aqueous species Mo(C$_{2}$O$_{4}$)(H$_{2}$O)$_{4}$⁺, octahedral, quartet, ligand bound by 2 carboxyl O; ligand, in any protonation state: oxalate by ωB97M-V/SMD//B3LYP-D4 with no outer waters -> Wiberg bond index (WBI) for Mo–O(carboxyl) 0.49, minimum Mo–water Wiberg bond order 0.32, largest Wiberg index between molybdenum and any aqua ligand 0.35